DFT results

compound	symmetry	system	functional	result
rhombohedral Ta3V3GaGe	R3	+1.5% biaxial strain parallel to (10-10), zero out-of-plane strain	PBEsol	mean nearest-neighbour (NN) spacing 2.551 Å; d_min(V–first shell) 2.471 Å; largest V–ligand distance in the first coordination shell 3.197 Å
orthorhombic LiAlNbP3	Ama2	at the lattice parameters of LiAlVP3	PBEsol	mean nearest-neighbour (NN) spacing 2.406 Å; average nearest-neighbor distance at the 5-coordinate Nb site 2.438 Å
LaAlTa2O8	C2	+2% biaxial strain in the (100) plane, other dimensions held	PBE	mean nearest-neighbour (NN) spacing 1.946 Å; d_min(Ta–first shell) 1.932 Å; largest Ta–ligand distance in the first coordination shell 2.086 Å
tetragonal AlGaAs2	P-4m2	+1.6% biaxial strain parallel to (001), zero out-of-plane strain	PBEsol	mean nearest-neighbour (NN) spacing 2.482 Å; d_min(Ga–first shell) 2.480 Å; largest Ga–ligand distance in the first coordination shell 2.483 Å
trigonal Ge3Si	P3m1	+3.6% uniaxial deformation along [11-20], cell otherwise fixed	PBEsol	mean nearest-neighbour (NN) spacing 2.442 Å; d_min(Ge–first shell) 2.431 Å; largest Ge–ligand distance in the first coordination shell 2.489 Å
tetragonal Zn5S2Se2Te	I-4m2	+3% uniaxial deformation along [001], cell otherwise fixed	PBEsol	mean nearest-neighbour (NN) spacing 2.435 Å; d_min(Se–first shell) 2.464 Å; largest Se–ligand distance in the first coordination shell 2.465 Å
2H-SiC	-	+1.6% biaxial strain parallel to (10-10), zero out-of-plane strain	PBEsol	mean nearest-neighbour (NN) spacing 1.898 Å; d_min(Si–first shell) 1.898 Å; largest Si–ligand distance in the first coordination shell 1.927 Å
cubic PbGe	F-43m	at the lattice parameters of SnGe	PBE	mean nearest-neighbour (NN) spacing 2.694 Å; average nearest-neighbor distance at the 4-coordinate Pb site 2.694 Å